crystal, symmetry, case, functional, remark, result
Y3Ag2Al, C2/m, -, r²SCAN, -, DOS within ~0.4 eV of E_F 0.699 states/eV per atom; VRH shear modulus G 28.50 GPa; VRH-averaged elastic modulus E 75.29 GPa; Poisson's ratio from the Hill-averaged bulk and shear moduli 0.321; polycrystalline longitudinal sound velocity 4.277 km s⁻¹; v_t (polycrystal) 2.196 km s⁻¹
stannite Cu2HgSnSe4, I-42m, "Re substituting for Sn, 1 in 4", r²SCAN, -, substitutional energy 2.07 eV
Rb2Mn3S4, Ibam, "neutral Mn-site vacancy (site 2 of 2), 36-atom simulation cell", PBEsol+DMFT, not the ground state, maximum PM-phase persistent d-shell moment 4.676 Bohr magnetons; maximum equal-time d-shell moment 4.714 Bohr magnetons
AgSnCl3, R-3, "(10-10) facet, 4.1 Å slab", r2SCAN+rVV10, -, CBM depth below vacuum 2.92 eV
Ta5Te2, I4/mmm, "atomically thin sheet, 1 monolayer", r2SCAN+D3(BJ), -, cleavage energy 0.68 J/m2
V5Al3, C2/m, "Mo substituting for V (next to 4 Al and 8 V), 1 in 20", GGA-PBEsol, -, substitutional energy 0.13 eV
TaPt2, I4/mmm, "(110) surface, 9.5 Å film", HSE03+SOC, doubtful: it includes the strain energy of another functional's geometry, surface energy σ 1.99 J/m2
Pd2Au3CuSn6, P-3m1, "(10-10) facet, 7.2 Å slab", r²SCAN, -, surface energy σ 0.81 J/m2
TiPSe, Immm, -, r²SCAN, -, cell volume per atom 16.6 Å³/atom
CaAuBiSe3, P2_1/m, "(001) facet, 9.5 Å slab", HSEsol, -, E_vac − E_VBM 5.65 eV
Rh6CuAg7, Amm2, -, r²SCAN, -, DOS within ~0.4 eV of E_F 0.806 states/eV per atom; spin polarisation of the electronic states near the Fermi level -18.20 %; maximum spin magnetic moment on a single atom 0.752 Bohr magnetons; ΔE_mix vs. I4/mmm Rh3Cu4 and I4/mmm Rh3Ag4 16.26 meV atom⁻¹
ScZrSe, -, "(101) slab, ~10 Å thick, indexed on the ordered crystal's axes, outermost Sc replaced by Ga", GGA-PBEsol, -, calculated energy band gap 0.00 eV
BaNiSiGe, Pm, -, PET-OMat-S (machine-learned potential), doubtful: the reference from which the result counts may be unsound, ΔE_mix vs. Cmcm BaNiGe2 and Cmcm BaNiSi2 6.595 meV atom⁻¹
GaAl2P2Sb, Cm, "neutral P-on-Sb antisite, 54-atom simulation cell", r²SCAN, -, calculated largest energy gap near the Fermi level 1.172 eV; calculated HOMO-LUMO gap 1.172 eV
La2O, P4/mmm, -, MACE-MPA-0 (machine-learned potential), -, cell volume per atom 22.6 Å³/atom
Zr2TaRh, P4/mmm, -, optPBE-vdW, -, DOS within ~0.4 eV of E_F 0.925 states/eV per atom